| Formula | Space group | Functional | Nearest-neighbour P–O distance [Å] | Nearest-neighbour Pb–O distance [Å] | Nearest-neighbour Rb–O distance [Å] |
|---|---|---|---|---|---|
| Rb2PbP4O12 | I-4, #82 | r²SCAN | 1.48 | 2.58 | 2.87 |